1. Nb2VCu (Ama2): SevenNet-0 (machine-learned potential) volume 16 Å³/atom
2. AgCd2AlTe4 (I-42m), at 1.5 GPa: r2SCAN meta-GGA volume 32 Å³/atom
3. NiPtPb2 (P-3m1): GGA-PBEsol volume 20 Å³/atom
4. 1T-ZrTe2 (P-3m1), +2% uniaxial strain along [11-20]: rVV10 volume 32 Å³/atom